Calculated properties

Task: estimate the r²SCAN result for O vacancy with added H near the amorphous HfO2/amorphous Al2O3 interface (0.9 Å deep in a-Al2O3, measured from interface 1) (remark: one site in one model; a metastable level in HSE06; the passivant doesn't stay bonded at the defect; a nearby site is lower; a lower state of another sort isn't counted; includes a wider rearrangement of the stack; its depth differs with its charge; the same calculation in HSE06 missed its lab check).
Answer: defect level (+3/+2) above EV of a-HfO2 3.07 eV

Q: What does HISS give for interstitial H near the interface of amorphous HfO2 on amorphous SiO2 (1.8 Å into the amorphous HfO2 from interface 1, bonded to 1 O at charge +1, bonded to 2 Hf at charge -1) (remark: one site in one model; a metastable level in HSE06; the H stays a proton, with its electrons on the stack's own atoms; not converged with the cell's size; its depth differs with its charge; the same calculation in HSE06 missed its lab check)?
A: The defect level (+1/0) above EV of a-HfO2 is 5.56 eV.